bare GaN(10-10), C atom (in C6H16NSi; bonded to 3 H and C; C-C 1.54 Å; one of 3 alike) of reacted SiH3(NiPr2) (split into C6H16NSi (on Ga and N) and H (on Ga)), coverage 1.01 per nm²; HSE06 ΔSCF on r²SCAN+rVV10 geometries (remark: not checked against measurements; other products may be lower); ΔBE(C 1s) vs. C bonded to 3 H and C in SiH$_3$(NiPr$_2$)(g) 0.16 eV
Mo(110), with half a layer of O in threefold hollows (2×1), C atom (bonded to 2 H and 2 C; one of 2 alike) of intact adsorbed tricarbonyl(1,3-cyclohexadiene)ruthenium, coverage 0.89 per nm²; PBEsol ΔSCF on r²SCAN+rVV10 geometries (remark: not checked against measurements; a bond of the surface opens; the hole is probably overscreened in this small cell; a charge-transfer final state, so the main line may lie higher); core-level C 1s binding-energy shift (relative to C bonded to 2 H and 2 C in gaseous Ru(chd)(CO)3, after adding the adsorbate-free surface's work function) -0.32 eV
bare W(110) slab, C atom (bonded to 3 H and N; one of 6 alike) of intact adsorbed ZrCp(NMe2)3, coverage 0.88 × 10¹⁴ cm⁻²; RPBE ΔSCF on r²SCAN+rVV10 geometries (remark: not checked against measurements; partly dissociated, with a bond stretched by over 18%); C 1s XPS chemical shift vs. C bonded to 3 H and N in gas-phase CpZr[N(CH3)2]3 (adsorbate-free surface work function added) -0.53 eV
(111)-oriented bixbyite In$_2$O$_3$ with a bare surface, C atom (bonded to H and 2 C; one of 3 alike) of intact adsorbed pyridine, coverage 0.56 × 10¹⁴ cm⁻²; r²SCAN ΔSCF on r²SCAN+rVV10 geometries (remark: not checked against measurements); C 1s core-electron binding-energy shift relative to C bonded to H and 2 C in pyridine vapor, mean over 3 such atoms 0.02 eV; initial-state part of the C 1s shift (relative to C bonded to H and 2 C in gaseous pyridine, a mean over 3 such atoms) 1.33 eV; final-state (screening) part of the C 1s shift (relative to C bonded to H and 2 C in gaseous pyridine, a mean over 3 such atoms) -1.31 eV
amorphous SiO$_2$ with a surface OH density of 4.1 nm⁻², C atom (in C6H16NSi; bonded to 3 H and C; one of 4 alike) of reacted SiH3(NiPr2) (split into C6H16NSi (on O) and H (on Si)), coverage 0.69 × 10¹⁴ cm⁻²; HSE06 ΔSCF on r²SCAN+rVV10 geometries (remark: not checked against measurements; one small patch, and a learned potential made the glass; the surface is metastable, as it has a lower form; other products may be lower); ΔBE(C 1s) vs. C bonded to 3 H and C in SiH$_3$(NiPr$_2$)(g) -0.16 eV
clean Si(111) 2×2, adatom/rest-atom reconstructed, C atom (in CH3In; bonded to 3 H and In) of reacted InMe3 (split into CH3In (on Si) and 2 × CH3 (on Si)), coverage 0.65 × 10¹⁴ cm⁻²; HSE06 ΔSCF on r²SCAN+rVV10 geometries (remark: not checked against measurements; the real surface's full reconstruction is left out; other products may be lower); ΔBE(C 1s) vs. C bonded to 3 H and In in InMe3(g) -1.28 eV
hydroxylated wurtzite ZnO(10-10), with 3.0 terminal OH, 3.0 bridging OH and 3.0 H2O per nm², C atom (in C2H5S; bonded to 2 H, C and S) of reacted EtSH (split into C2H5S (on Zn) and H2O (with OH from the slab, with no bond to the surface)), coverage 0.75 per nm²; HSE06 ΔSCF on r²SCAN+rVV10 geometries (remark: not checked against measurements; other products may be lower); C 1s XPS binding-energy shift relative to C bonded to 2 H, C and S in gas-phase C2H5SH -1.80 eV
clean Cu$_2$O(111), C atom (in CH3; bonded to 3 H, and to O of the surface) of reacted AlMe2(OiPr) (split into C4H10AlO (on Cu and O) and CH3 (on O)), coverage 0.81 × 10¹⁴ cm⁻²; r²SCAN ΔSCF on r²SCAN+rVV10 geometries (remark: not checked against measurements; another termination may be more stable; the surface is metastable, as it has a lower form; includes a rearrangement of the slab; other products may be lower; less sure, as electrons probably drifted into a level that the hole pulls down); C 1s core-level shift (CLS) referenced to C coordinated by 3 H and Al in the free Al(CH3)2(OiPr) molecule 1.84 eV; screening contribution to the C 1s CLS vs. C bonded to 3 H and Al in gas-phase dimethylaluminum isopropoxide -1.12 eV
bare Pt(111), C atom (in C6H18N3Ti; bonded to 3 H and N; one of 6 alike) of the adsorbed product of the step Ti(NMe2)4 → Ti(NMe2)3* + NMe2*, coverage 0.94 per nm²; PBEsol ΔSCF on r²SCAN+rVV10 geometries (remark: not checked against measurements; the program warned about the relaxation's electronic state; the product may have lower forms); core-level C 1s binding-energy shift (relative to C bonded to 3 H and N in gaseous Ti(NMe2)4, a mean over 8 such atoms, after adding the adsorbate-free surface's work function) 0.19 eV
hydroxylated (0001) surface of α-Al$_2$O$_3$ with a bridging OH density of 15.3 nm⁻², C atom (in a molecule with no bond to the surface; bonded to 3 H and O; one of 3 alike) of intact adsorbed SiPh(OMe)3, coverage 0.73 × 10¹⁴ cm⁻²; r²SCAN ΔSCF on r²SCAN+rVV10 geometries (remark: not checked against measurements); C 1s core-level shift referenced to C with 3 H neighbours and one O neighbour in SiPh(OMe)3 vapour -0.61 eV; initial-state part of the C 1s shift (relative to C bonded to 3 H and O in gaseous SiPh(OMe)3) 0.27 eV; final-state (screening) part of the C 1s shift (relative to C bonded to 3 H and O in gaseous SiPh(OMe)3) -0.88 eV
Ge(100)-(2×1):Cl with Cl–Ge–Ge–Cl dimers, C atom (in C8H24HfN4; bonded to 3 H and N; C-N 1.45 Å; one of 6 alike) of reacted Hf(NMe2)4 (turned into C8H24ClHfN4 (with Cl from the slab, on Ge)), coverage 0.78 × 10¹⁴ cm⁻²; HSE06 ΔSCF on r²SCAN+rVV10 geometries (remark: not checked against measurements; other products may be lower); core-level C 1s binding-energy shift relative to C bonded to 3 H and N in gaseous Hf(NMe2)4, a mean over 8 such atoms -0.20 eV
m-HfO$_2$, C–Lu complex (C$_{\mathrm{O}}$–Lu$_{\mathrm{Hf}}$), charge +3, on the O site with 3 Hf at 2.04 to 2.14 Å, atom: C with 2 O at 1.32 to 1.33 Å and 2 Hf at 2.39 to 2.65 Å, part of the defect; HSE06 ΔSCF on r²SCAN geometries (remark: such values missed their lab check); C 1s core-level shift with respect to the carbon interstitial in the +4 charge state -2.98 eV
AlN(10-10) with one NH$_2$ adsorbed at each top-layer Al site and one H at each top-layer N site, C atom (in CH6AlN2; bonded to 3 H and Al) of the adsorbed product of the step N-AlMe2* + N2H4 → N-AlMe(NHNH2)* + CH4 (earlier: AlMe3 monomer binds at N-H and loses Me as CH4), coverage 1.08 × 10¹⁴ cm⁻²; r²SCAN ΔSCF on r²SCAN+rVV10 geometries (remark: not checked against measurements; the product may have lower forms); ΔBE(C 1s) vs. C bonded to 3 H and Al in AlMe3(g) -1.62 eV; initial-state contribution to the C 1s core-level shift relative to C bonded to 3 H and Al in gas-phase AlMe3 -0.34 eV; screening contribution to the C 1s CLS relative to gas-phase trimethylaluminum (C bonded to 3 H and Al) -1.28 eV
β-Si3N4(0001) with 6.0 NH2 and 6.0 NH per nm², C atom (in C4H14HfN3; bonded to 3 H and N; one of 4 alike) of the adsorbed product of the step N-Hf(NMe2)3* + NH3 → N-Hf(NH2)(NMe2)2* + HNMe2 (earlier: Hf(NMe2)4 binds at N-H and loses NMe2 as HNMe2), coverage 0.67 per nm²; r²SCAN ΔSCF on r²SCAN+rVV10 geometries (remark: not checked against measurements; the product may have lower forms); core-level C 1s binding-energy shift relative to C bonded to 3 H and N in gaseous Hf(NMe2)4, a mean over 8 such atoms -1.72 eV; initial-state part of the C 1s shift relative to C bonded to 3 H and N in gaseous Hf(NMe2)4, a mean over 8 such atoms -0.96 eV; ΔE$_{FS}$ for C 1s relative to C bonded to 3 H and N in gaseous Hf(NMe2)4, mean of 8 such atoms -0.76 eV
bare Cu(111) slab, C atom (bonded to 4 Cl) of intact adsorbed CCl4, coverage 1.14 × 10¹⁴ cm⁻²; PBEsol ΔSCF on r²SCAN+rVV10 geometries (remark: not checked against measurements; at best metastable, as a reacted form is lower); shift in C 1s core ionisation energy (binding energy plus adsorbate-free surface work function) relative to carbon attached to 4 Cl in CCl$_4$ gas -3.14 eV
H-covered Ru(0001) (θ = 1 ML, fcc sites), C atom (in C16H41HfN4, which has no bond to the surface; bonded to 3 H and C; one of 8 alike) of reacted Hf(NEt2)4 (turned into C16H41HfN4 (with H from the slab, with no bond to the surface)), coverage 0.63 × 10¹⁴ cm⁻²; r²SCAN ΔSCF on r²SCAN+rVV10 geometries (remark: not checked against measurements; other products may be lower; the hole is probably overscreened in this small cell); core-level C 1s binding-energy shift (relative to C bonded to 3 H and C in gaseous Hf(NEt2)4, after adding the adsorbate-free surface's work function) 0.25 eV; final-state (screening) part of the C 1s shift (relative to C bonded to 3 H and C in gaseous Hf(NEt2)4, after adding the adsorbate-free surface's work function) -1.32 eV
monoclinic ZrO$_2$, C–N complex (C$_{\mathrm{O}}$–N$_{\mathrm{O}}$), charge +3, on the O site with 3 Zr at 2.05 to 2.16 Å, atom: C with 1 N at 1.18 Å and 2 Zr at 2.45 to 2.49 Å, part of the defect; r²SCAN ΔSCF (remark: such values missed their lab check; less sure, as charge may have moved towards the hole); C 1s core-level shift with respect to the carbon interstitial in the +4 charge state -5.07 eV; core-hole screening contribution to the C 1s binding-energy shift with respect to the carbon interstitial with charge +4 -0.45 eV
amorphous InGaZnO$_4$ with a surface OH density of 6.9 nm⁻², C atom (in C8H20N2OTa; bonded to 2 H, N and C; one of 2 alike) of the adsorbed product of the step O-Ta(NtBu)(NEt2)2* + H2O → O-Ta(NtBu)(NEt2)(OH)* + HNEt2 (earlier: Ta(NtBu)(NEt2)3 binds at O-H and loses NEt2 as HNEt2), coverage 0.86 × 10¹⁴ cm⁻²; PBEsol ΔSCF on r²SCAN+rVV10 geometries (remark: not checked against measurements; one small patch, and a learned potential made the glass; the surface is metastable, as it has a lower form; the product may have lower forms); core-level C 1s binding-energy shift (relative to C bonded to 2 H, N and C in gaseous Ta(NtBu)(NEt2)3, a mean over 6 such atoms) -1.12 eV
buckled-dimer Si$_{0.5}$Ge$_{0.5}$(100)p(2×2) surface without adsorbates, C atom (in C8H13Pt; bonded to 3 H and Pt; C-Pt 2.01 Å) of reacted Pt(MeCp)Me3 (split into C8H13Pt (on Ge and Si) and CH3 (on Si)), coverage 0.82 × 10¹⁴ cm⁻²; r²SCAN ΔSCF on r²SCAN+rVV10 geometries (remark: not checked against measurements; one random arrangement of the alloy; other products may be lower; less sure, as electrons probably drifted into a level that the hole pulls down); core-level C 1s binding-energy shift (relative to C bonded to 3 H and Pt in gaseous Pt(MeCp)Me3) 0.18 eV; final-state (screening) part of the C 1s shift (relative to C bonded to 3 H and Pt in gaseous Pt(MeCp)Me3) -1.90 eV
clean rutile SnO$_2$(110) surface, C atom (in C2H6N; bonded to 3 H and N; one of 2 alike) of reacted HfCp(NMe2)3 (split into C9H17HfN2 (on O) and C2H6N (on Sn)), coverage 0.78 × 10¹⁴ cm⁻²; r²SCAN ΔSCF on r²SCAN+rVV10 geometries (remark: not checked against measurements; other products may be lower); C 1s core-level shift relative to C bonded to 3 H and one N in gas-phase CpHf(NMe2)3 0.23 eV; C 1s XPS binding energy shift due to initial-state effects, relative to C attached to 3 H and N in HfCp(NMe2)3 precursor vapor 1.41 eV; C 1s binding energy shift due to final-state effects (reference: C attached to 3 H and one N in an isolated CpHf(NMe2)3 molecule) -1.18 eV
bare θ-TaN(0001), ending in Ta, C atom (in C2H3O; bonded to O and C, and to 3 Ta of the surface) of reacted acetic acid (split into C2H3O (on Ta), O (on Ta) and H (on Ta)), coverage 1.12 × 10¹⁴ cm⁻²; PBEsol ΔSCF on r²SCAN+rVV10 geometries (remark: not checked against measurements; the surface is metastable, as it has a lower form; other products may be lower); C 1s binding energy shift with respect to C bound to 2 O and another C in gaseous AcOH (adsorbate-free surface's work function added) -4.84 eV
bare Co(0001) slab, C atom (bonded to H and 2 C, and to 3 Co of the surface) of intact adsorbed Pt(MeCp)Me3, coverage 1.19 × 10¹⁴ cm⁻²; RPBE ΔSCF on r²SCAN+rVV10 geometries (remark: not checked against measurements; at best metastable, as a reacted form is lower); core-level C 1s binding-energy shift (relative to C bonded to H, 2 C and Pt in gaseous Pt(MeCp)Me3, 1.41, 1.43 and 2.33 Å from its heavy neighbours, after adding the adsorbate-free surface's work function) -0.05 eV
bare NiSi(010), in the setting Pnma, whose b is the shortest axis, C atom (in C6H7; bonded to H and 2 C, and to Si of the surface) of reacted Pt(MeCp)Me3 (split into C2H6Pt (on Ni and Si), C6H7 (on Ni and Si) and CH3 (on Si)), coverage 0.89 per nm²; r²SCAN ΔSCF on r²SCAN+rVV10 geometries (remark: not checked against measurements; the thin slab distorts; the surface is metastable, as it has a lower form; other products may be lower); core-level C 1s binding-energy shift (relative to C bonded to H, 2 C and Pt in gaseous Pt(MeCp)Me3, a mean over 2 such atoms, after adding the adsorbate-free surface's work function) -1.27 eV; initial-state part of the C 1s shift (relative to C bonded to H, 2 C and Pt in gaseous Pt(MeCp)Me3, a mean over 2 such atoms, after adding the adsorbate-free surface's work function) 0.65 eV; final-state (screening) part of the C 1s shift (relative to C bonded to H, 2 C and Pt in gaseous Pt(MeCp)Me3, a mean over 2 such atoms, after adding the adsorbate-free surface's work function) -1.92 eV
bare GaAs(110), C atom (bonded to H, 2 C and Zr; one of 5 alike) of intact adsorbed ZrCp(NMe2)3, coverage 0.74 per nm²; HSE06 ΔSCF on r²SCAN+rVV10 geometries (remark: not checked against measurements); C 1s ΔBE relative to C bonded to H, 2 C and Zr in gaseous CpZr(NMe2)3 -0.18 eV
TiN(111) with a complete O monolayer at the would-be N positions and 1/3 ML of H bound to O, C atom (in C2H6Al; bonded to 3 H and Al; C-Al 1.95 Å) of the adsorbed product of the step O-H* + AlMe3 → O-AlMe2* + CH4, coverage 1.08 × 10¹⁴ cm⁻²; RPBE ΔSCF on r²SCAN+rVV10 geometries (remark: not checked against measurements; an idealized termination; the product may have lower forms; the hole is probably overscreened in this small cell); ΔBE(C 1s) vs. C bonded to 3 H and Al in AlMe3(g) (adsorbate-free surface work function added) -2.58 eV
4H-SiC, Mg incorporated on the Si sublattice neighboring vanadium incorporated on the Si sublattice, 4H polytype, charge -1, on the Si site with 4 C at 1.88 to 1.89 Å and the Si site with 4 C at 1.89 to 1.90 Å, atom: C with 1 V at 1.82 Å, 2 Si at 1.86 Å and 1 Mg at 2.14 Å, 1.8 Å from the defect; HSE06 ΔSCF on r²SCAN geometries (remark: such values missed their lab check); C 1s BE shift referenced to the same crystallographic site in the pristine host -0.87 eV; C 1s core-level binding energy shift relative to the average over C sites in the perfect crystal -0.90 eV
clean In$_{0.5}$Ga$_{0.5}$As(110), C atom (bonded to O and 2 C, and to As of the surface) of intact adsorbed hexafluoroacetylacetone (enol), coverage 0.69 × 10¹⁴ cm⁻²; HSE06 ΔSCF on r²SCAN+rVV10 geometries (remark: not checked against measurements; the alloy is an ordered stand-in); XPS chemical shift of C 1s referenced to C bound to O and 2 C in gaseous Hhfac, with bond lengths to heavy atoms of 1.31, 1.36 and 1.52 Å -2.82 eV
clean β-Ga$_2$O$_3$(010) surface, C atom (in C4H10Al; bonded to 3 H and C; 2.2 Å above the adsorbate-free surface's top heavy atom) of reacted AlEt3 (split into C4H10Al (on Ga and O) and C2H5 (on Ga)), coverage 0.73 × 10¹⁴ cm⁻²; HSE06 ΔSCF on r²SCAN+rVV10 geometries (remark: not checked against measurements; the surface is metastable, as it has a lower form; other products may be lower); C 1s CLS (zero at C attached to 3 H and C in gas-phase AlEt3) 0.41 eV
bare C54-TiSi2(001), C atom (in C6H18HfN3; bonded to 3 H and N; C-N 1.45 Å) of reacted HfCp(NMe2)3 (split into C6H18HfN3 (on Si and Ti) and C5H5 (on Ti)), coverage 0.64 per nm²; RPBE ΔSCF on r²SCAN+rVV10 geometries (remark: not checked against measurements; the thin slab distorts; the surface is metastable, as it has a lower form; other products may be lower; the hole is probably overscreened in this small cell; a charge-transfer final state, so the main line may lie higher); ΔBE(C 1s) vs. C bonded to 3 H and N in HfCp(NMe2)3(g) (adsorbate-free surface work function added) -0.72 eV
bare Ti(0001) slab, C atom (in C4H10NSi; bonded to 3 H and N; one of 2 alike) of reacted SiMe2(NMe2)2 (split into C4H10NSi (on Ti), 2 × H (on Ti) and C2H6N (on Ti)), coverage 0.84 × 10¹⁴ cm⁻²; RPBE ΔSCF on r²SCAN+rVV10 geometries (remark: not checked against measurements; other products may be lower; the hole is probably overscreened in this small cell; a charge-transfer final state, so the main line may lie higher); E$_B$(C 1s) + Φ(adsorbate-free surface) − E$_B$(C 1s, C bonded to 3 H and N in SiMe2(NMe2)2 gas) -0.59 eV
SiO$_2$/4H-SiC structure with polar interfaces, C atom (bonded to 4 Si at 1.85 to 2.14 Å; 3.0 Å from the defect's centre; 3.9 Å into the 4H-SiC from the interface at the Si face (0001) of 4H-SiC) at a C vacancy (charge -2; 6.4 Å into the 4H-SiC from the interface at the Si face (0001) of 4H-SiC) in a stack; PBEsol ΔSCF on HSE06 geometries (remark: atoms' shifts narrowly missed their lab check; one small model of the interface); E$_B$(C 1s) − ⟨E$_B$⟩(C 1s inside defect-free 4H-SiC) -1.24 eV; initial-state contribution to the C 1s core-level shift relative to the mean line position inside defect-free 4H-SiC -1.03 eV; final-state term of ΔBE(C 1s) vs. avg. BE inside defect-free 4H-SiC -0.21 eV